Simulation summary

amorphous Si2N2O with 1.7 NH2, 3.4 OH and 3.4 NH per nm², reaction O-[C3H9Si]* + HfCl4 → O-HfCl3* + [C3H9Si]Cl at a full inhibitor layer of (dimethylamino)trimethylsilane (bound by SiMe3(NMe2) + H* → SiC3H9* + C2H7N; 2.5 per nm²), 1.18 nm² cell, gas at 10 Pa by transition-state theory on r²SCAN+rVV10 (remark: not checked against measurements; its edge-sharing tetrahedra may be unusually reactive; one patch of a glass that a learned potential made; the slab has a lower form; with estimated vibrations) → log10 of the net rate per site in s⁻¹, ignoring competing reactions (150 °C) -19.0, log10 of the net rate per site in s⁻¹, ignoring competing reactions (250 °C) -15.7, log10 of the net rate per site in s⁻¹, ignoring competing reactions (350 °C) -13.4
bare (0001) face of ruthenium, reaction HfCl4 → HfCl3* + Cl* at a full inhibitor layer of HCOOH (bound by HCOOH → CHO2* + ½ H2; 7.6 per nm²), less one molecule per cell,, in-plane cell area 1.57 nm², pressure of the gas 10 Pa by transition-state theory on r²SCAN+rVV10 (remark: not checked against measurements; a lower path may exist; from a constrained structure, not a true saddle; the inhibitors move aside, over an unknown barrier; the product can fall back, so it assumes a further step that takes 1 s; the top may be a constrained point on the way into the layer; with estimated vibrations) → log10 of the net rate per site in s⁻¹, ignoring competing reactions (150 °C) -16.3, log10 of the net rate per site in s⁻¹, ignoring competing reactions (250 °C) -13.2, log10 of the net rate per site in s⁻¹, ignoring competing reactions (350 °C) -11.1